First-principles data

A Si atom (bonded to 1 H at 1.49 Å and 3 Si at 2.36 to 2.39 Å; bonded to the added H; 2.5 Å into the Si from the interface) at a regular Si-Si bond with added 2 H (charge 0; 1.3 Å into the Si from the interface) in a stack of SiO2 on Si(001) (model 2) was studied in HSE06 (remark: one small model of the interface; atoms move off their sites; the named bond stays whole, and another breaks), where its intrinsic-atomic-orbital (IAO) charge of Si (ground state) equals 0.07 e.